copper (space group Fm-3m), foreign Ga atom on the (111) crystal face, unreconstructed vicinal (557) surface, A-type steps, terrace width 12.4 Å, one Ga per 7.6 Å of step length, relative to Ga substituting for a surface Cu atom at the terrace center by PBEsol (remark: not checked against measurements; sensitive to the k-mesh) -> relative energy of the solute on a step-edge Cu lattice site -0.04 eV, substitutional site energy at a surface-layer Cu position at the step bottom 0.17 eV, site energy E_site as an adatom attached to the step edge (bulk reference for the extra host Cu atom) 0.21 eV, relative energy of the adatom-on-terrace configuration (additional Cu atom taken at the bulk energy per atom) 0.93 eV
Al(CH3CH(CH2)CH3)3F* → Al(CH3CH(CH2)CH3)2F* + CH3CH(CH2)CH3* on the Al-terminated D0₂₃ ZrAl3(110) surface by optB88-vdW//rev-vdW-DF2 (remark: this method puts whole depositions too far uphill) -> reaction energy at infinite separation of the adsorbed species -0.15 eV
Al(hfac) adsorbed on Al/Cu-terminated θ-CuAl2(101), hfac: hexafluoroacetylacetonate by rev-vdW-DF2 -> shortest Al–Cu bond length between adsorbate and surface 2.42 Å, d_min(Al_ads-Al_surf) 2.71 Å, shortest C–Cu bond length between adsorbate and surface 2.10 Å, shortest O–Al bond length between adsorbate and surface 1.86 Å, r_max(Al–O), adsorbate-internal bonds 1.85 Å, r_max(O–C), adsorbate-internal bonds 1.50 Å
F-terminated m-HfO2(-111) (18.3 F nm⁻²), C atom (bonded to 3 H and N; one of 8 alike) of intact adsorbed Sn(NMe2)4, surface concentration Γ = 0.76 nm⁻² by HSE06 ΔSCF on r²SCAN+rVV10 geometries (remark: its lab check passed, but had no case like this; the surface is metastable, as it has a lower form; a bond of the surface opens) -> C 1s binding energy (referenced to the vacuum level of the adsorbate-free surface, calibrated to one measured line) 292.68 eV
CO on fluorinated anatase TiO2(001) (4.7 terminal F/nm²), molecular adsorbate, areal density 0.78 nm⁻² by r²SCAN+rVV10 (remark: the real surface's reconstruction is left out) -> adsorption-induced deformation energy of the surface 0.42 eV, distortion energy of the adsorbate, E_dist,ads 0.00 eV, interaction energy between the deformed adsorbate and the deformed surface -0.70 eV, non-local dispersion part of the adsorption energy -0.16 eV, adsorption-induced change in zero-point energy 0.05 eV, ω_max of the adsorbate (harmonic) 2260 cm^-1
bixbyite In2O3 (space group Ia-3), Os on In's site, charge +2, spin 3/2, on the In site with 6 O at a mean 2.18 Å, about S6 symmetry, nucleus: O with 4 In at 2.10 to 2.26 Å, 4.05 Å from the atom with the most spin, mean of 6 alike by r²SCAN on HSE06 geometries (remark: in a test radical the isotropic part was over 25% off the all-electron value) -> ¹⁷O Fermi contact term -3.28 MHz, ¹⁷O anisotropic hfi parameter (A∥ − a)/2 -0.64 MHz
magnesium monoxide (space group Fm-3m), Ti_{Mg} center, charge 0, spin 1, about C2h symmetry, nucleus: Ti with 6 O at 2.14 to 2.19 Å, part of the defect and with the most spin by PBEsol on HSE06 geometries -> N↑ − N↓ in the atom's Voronoi cell 1.597 electrons
gas-phase protolysis Pt(MeCp)(CH3)(OH)2 + H2O → Pt(MeCp)(OH)3 + CH4 by ωB97M-V//ωB97X-D3(BJ) (remark: this method missed its lab check on activation energies) -> singlet TS enthalpy relative to isolated reactants (T = 298 K) 201.0 kJ mol⁻¹
bare GaN(10-10) with an in-plane strain of −1.5%, reaction NH3(g) → NH2* + H* (dissociative adsorption; NH2 goes to the Ga atom and H to the N atom) at two bonded surface atoms (bare Ga and bare N), cell cross-section 1.28 nm² parallel to the surface by ωB97M-V//r²SCAN+rVV10 (remark: r2SCAN+rVV10 missed its lab check on barriers; a state may be no true minimum) -> barrier for the reverse reaction 1.35 eV
Mg_5 on clean β-Si3N4(0001), best structure from the search, no reaction with the substrate by r²SCAN+rVV10 (remark: this method missed its lab check; the intact adatom is only metastable; the surface is metastable, as it has a lower form; the flat form isn't level) -> island binding energy per atom with respect to well-separated adatoms (> 0 if bound) -0.39 eV
O/Ru(0001) at θ = 1/4 ML, hcp hollow sites, (2×2), band of the bend of CH bonded to two C and Pt (mixed with the C-C stretch of CH bonded to two C and Pt; the 5th highest in wavenumber of 7 such; one mode per cell) at the reacting site after the step Pt(MeCp)Me3 → Pt(MeCp)Me2* + Me*, cell covering 1.0 square nanometres by rev-vdW-DF2 (remark: such values missed their lab check in r2SCAN+rVV10; the product may have lower forms) -> harm. freq. 905 cm^-1
the aqueous cleavage of the Si-N bond of SiH(OH)2-NHSiH3 (a cluster model of silicon nitride) by two HF, 3 further explicit waters, etchant at 1 mol/L, its parts already together, associative path by PBE0-D3(BJ)/SMD//B3LYP-D4 (remark: this method missed its lab check; the change with temperature is unreliable; ωB97M-V's Si-N barriers are far below those from measured etch rates) -> log₁₀(k_TST/s⁻¹) per bond (80 °C, [preassociated etchant] = 1 M) 4.3
nonpolar o-phase (Pbcn) ZrO2 (010) film with 6 layers of metal ions and vacuum on both sides, Miller indices referred to a 5.0 × 5.6 × 5.2 Å cell, 2 H2O adsorbed per 26 Å² surface cell on each side by one-shot HSE06 on r²SCAN+rVV10 orbitals and geometries (remark: not checked against measurements; the Pbcn crystal isn't quite a minimum; the bare film is only metastable; it may have no barrier to the lower form; sensitive to the arrangement of H; only metastable) -> ΔIP vs. bare film (bulk VBM reference, mean of both surfaces) 1.13 eV
CH3CHCH2(a) → CH3CHCH(a) + H(a) on the Rh(100) facet by harmonic transition-state theory on RPBE//rev-vdW-DF2 -> log10(k1/s⁻¹), forward step, T = 200 °C 9.5, log10(k1/s⁻¹), forward step, T = 300 °C 10.1, log10(k1/s⁻¹), forward step, T = 400 °C 10.5, log10 of the reverse rate constant in s⁻¹ at 300 °C, per site at unit coverages 8.6, log10 of the reactive sticking probability at 300 °C -3.5
diffusion of the pair of substitutional Cu and a vacancy on Al sites along the Σ3 (111)[1-10] symmetric tilt grain boundary in CsCl-type RhAl by PBEsol (remark: not checked against measurements) -> point-defect segregation energy from bulk RhAl (negative if exothermic) -0.92 eV
amorphous oxide of In and Ga in the atomic ratio 1:2, O atom (of a hydroxyl; neighbours Ga at 2.01 Å (which has 5 O), In at 2.20 Å (6 O); H at 0.973 Å; 0.97 Å from the defect) at interstitial H (charge -1; as a hydroxyl; nearest metals Ga at 2.4 Å, Ga at 2.6 Å, In at 2.7 Å, Ga at 2.9 Å and In at 2.9 Å) by LAK on r²SCAN geometries (remark: such values missed their lab check; a learned potential made the glass; metals trap two of the electrons, and in HSE06 such forms are almost never as stable as charge +1; includes a lasting rearrangement of the glass) -> ¹⁷O C_Q -7.10 MHz, quadrupole asymmetry parameter η 0.28
amorphous oxide of In and Zn in the atomic ratio 1:1, mean spectrum of 8 random O atoms, pristine, quenched model 5, 1 eV broadening, energies calibrated against the measured ZnO peak by r²SCAN with half a core hole (remark: not checked against measurements; a learned potential made the glass) -> O K-edge absorption cross section at the 1st of 2 peaks 1.00 Mb, O K-edge XAS peak cross-section (peak 2 of 2) 0.89 Mb
TiN(111) terminated by a full O layer in the next N positions, with H bound to one O in three, band of the antisymmetric deformation of CH3 bonded to Si (6 modes per cell) at the reacting site after the step O-H* + SiMe3(NMe2) → O-SiMe3* + HNMe2, cell covering 0.9 square nanometres by r²SCAN+rVV10 (remark: such values missed their lab check in r2SCAN+rVV10; an idealized termination; the product may have lower forms) -> intensity-weighted ⟨ν̃_harm⟩ 1466 cm^-1, vibrational wavenumber in the harmonic approximation with hydrogen exchanged for deuterium 1057 cm^-1
tantalum disilicide (space group P6222), free-standing [0001] nanowire (d = 0.65 nm), 15-atom Ta5Si10 repeat unit by RPBE on rescaled r²SCAN geometries (remark: this method missed its lab check on elements' work functions; partly reconstructed from the ideal cut) -> Φ 4.35 eV
gas-phase dissociation SeMe(OtBu) → SeMe + OtBu by r²SCAN-D4//ωB97X-D3(BJ) (remark: not checked against measurements) -> bond dissociation energy (BDE) at 0 K 2.14 eV
gas-phase protolysis TaH3Cp2 + CH3SH → TaH2(CH3S)Cp2 + H2 by transition-state theory with Eckart tunneling on PW6B95-D3(BJ)//ωB97X-D3(BJ) (remark: the same calculation in ωB97M-V missed its lab check on rates) -> log₁₀ of the rate coefficient in cm³ molecule⁻¹ s⁻¹ at 100 °C in the high-pressure limit -29.9, log₁₀ of the rate coefficient in cm³ molecule⁻¹ s⁻¹ at 200 °C in the high-pressure limit -26.6, log₁₀ of the rate coefficient in cm³ molecule⁻¹ s⁻¹ at 300 °C in the high-pressure limit -24.4, log₁₀ of the rate coefficient in cm³ molecule⁻¹ s⁻¹ at 400 °C in the high-pressure limit -22.9
cassiterite (tin(IV) oxide), Co_{Sn} center, charge 0, spin 1/2, about D2h symmetry, nucleus: Sn with 6 O at 2.06 to 2.07 Å, 5.74 Å from the atom with the most spin, mean of 8 alike by HSE06 (remark: the isotropic part lacks core polarization) -> smallest-magnitude ¹¹⁹Sn A-tensor principal component -3.71 MHz, ¹¹⁹Sn HFC tensor principal value (second largest in magnitude) -3.89 MHz, tin-119 hyperfine tensor eigenvalue with the largest absolute value -4.13 MHz
a bilayer of ZrSSe (Se-Zr-S from the bottom) on HfSe2 sliding from AbC AcB to AbC BaC stacking, sites lettered from the bottom, anions in capitals, strained to a common lattice by rev-vdW-DF2 (remark: not checked against measurements; sensitive to the choice of valence shells) -> interlayer binding energy in AbC BaC stacking 18.76 meV/Å^2, Eb for sliding out of AbC BaC stacking 13.51 meV per unit cell, sliding barrier per unit area out of AbC BaC stacking 1.125 meV/Å^2, Eb for sliding out of AbC AcB stacking 13.37 meV per unit cell, max. interlayer shear stress τ_max leaving AbC BaC stacking order 264 MPa
H–Si(110) (one H on each surface Si), ordered monolayer of the alkene C12H7F17 (Si-H* + R-CH=CH2 → Si-CH2CH2R*, R = 1H,1H,2H,2H-perfluorodecyl) by r²SCAN+rVV10 on rev-vdW-DF2 geometries (remark: this kind of calculation missed its lab check) -> grafting density that minimizes the energy per molecule (candidates 2.39 and 3.19) 3.19 molecules/nm²